First-principles data

| compound | space group | system | theory | remark | Marcus barrier for hole capture in charge state -1 [eV] |
|---|---|---|---|---|---|
| β-N4Si3 | P6_3/m | Si self-interstitial (Si_i), total magnetization (μB): 0 for q = 0, 1 for q = -1 | HISS | the spin is unsure; a lower electronic state was found; one vibration describes it poorly; other motions may carry the capture; such barriers missed their lab check, and real ones can be far lower | 1.65 |